Calculated properties

Li3Ag3ZnF8 (R-3m)
functional: r²SCAN
effective mass of conduction electrons within the a–b plane: 0.80 m_e
c-axis electron effective mass: 0.61 m_e

SrAgIrF6 (P-31c)
functional: r²SCAN
effective mass of conduction electrons within the a–b plane: 0.60 m_e
c-axis electron effective mass: 0.64 m_e

rhombohedral double perovskite Sr2CrOsO6
functional: r2SCAN+U
effective mass of conduction electrons within the a–b plane: 2.2 m_e
c-axis electron effective mass: 2.1 m_e

Na4Cr3NpS8 (R-3m)
functional: r²SCAN
effective mass of conduction electrons within the a–b plane: 0.68 m_e

Zn2SnSiAs4 (I-4)
functional: r²SCAN
effective mass of conduction electrons within the a–b plane: 0.073 m_e
c-axis electron effective mass: 0.099 m_e

K4La3NpSe8 (R-3m)
functional: r2SCAN+rVV10
effective mass of conduction electrons within the a–b plane: 0.61 m_e
c-axis electron effective mass: 0.82 m_e

C16H8F6O2 (P21/c)
functional: r2SCAN+rVV10
me*[010]: 1.1 m_e
c-axis electron effective mass: 40 m_e

SrZnF4 (P2_1/c)
functional: r²SCAN
me*[010]: 0.54 m_e
electron mass 2° off the ab-plane normal: 0.55 m_e
me* (2° from [100]): 0.58 m_e

Rb3TiOF5 (I4mm)
functional: r²SCAN
effective mass of conduction electrons within the a–b plane: 14 m_e

C9H6BrNO (P2_1/c)
functional: r2SCAN+rVV10
me* along [101]: 1.9 m_e
effective mass of electrons at an angle of 24° to the crystallographic c axis: 21 m_e
me*[010]: 27 m_e

scandium thiophosphate (P2_1/c)
functional: r2SCAN+rVV10
me*[010]: 1.6 m_e
effective mass of electrons at an angle of 3° to the crystallographic c axis: 1.7 m_e
effective mass of conduction electrons along a direction inclined 3° to the reciprocal lattice vector a*: 9.5 m_e

BaCd2As2S6 (Cmce)
functional: r2SCAN+rVV10
me*[010]: 0.30 m_e
me* along a: 0.37 m_e
c-axis electron effective mass: 0.72 m_e

Cu2CrS4 (I-42m)
functional: r2SCAN+rVV10
effective mass of conduction electrons within the a–b plane: 2.1 m_e
c-axis electron effective mass: 2.2 m_e

SrCo3(PO4)3 (Imma)
functional: r2SCAN+U
me* along a: 1.4 m_e
c-axis electron effective mass: 2.1 m_e

Ta2Co2AlSb (I-42d)
functional: r²SCAN
effective mass of conduction electrons within the a–b plane: 1.4 m_e
c-axis electron effective mass: 1.4 m_e

sodium hexahydroxogermanate(IV) (R-3)
functional: r2SCAN+rVV10
effective mass of conduction electrons within the a–b plane: 0.43 m_e
c-axis electron effective mass: 0.40 m_e